DFT results

r²SCAN gives the point defect Zn$_{Sc}$ (q = 0) in MgSc$_{2}$Zn in P4/mmm (32 atoms per supercell, pure elements as reference) a formation energy of 0.62 eV.
MGGAC gives the point defect Hf$_{Al}$ (11-fold site) in Cu$_{2}$Al$_{3}$ in P$\bar{3}$m1 (1/27 substitution) a density of states within about 0.4 eV of the Fermi level of 0.260 states/eV per atom.
GGA-PBEsol predicts that a neutral Au vacancy in AgAu2InSb2 in P-4m2 (24-atom cell) has a density of states within about 0.4 eV of the Fermi level of 0.393 states/eV per atom.
PET-OMat-S (machine-learned potential) gives In$_{3}$P$_{2}$As in Pm a shear modulus (Hill average) of 29.34 GPa, a Young's modulus (Hill average) of 74.51 GPa, a Poisson's ratio (Hill average) of 0.270 and a Vickers hardness (empirical estimate) of 4.431 GPa.